Simulation summary

formula, space group, system, method, total energy per atom referenced to zero strain [meV per atom], mean in-plane stress σ∥ (positive = tensile) [GPa]
Mg3ZnSe4, Amm2, -1% biaxial strain in the (010) plane, GGA-PBEsol, 1.207, -0.737